Simulation summary

Cr4MoWS4Se8 (space group Cm) by PET-OMat-S (machine-learned potential) (remark: doubtful: it includes the strain energy of another functional's geometry) → mixing enthalpy with respect to P3m1 Cr2MoS2Se4 and P3m1 Cr2WS2Se4 2.551 meV per atom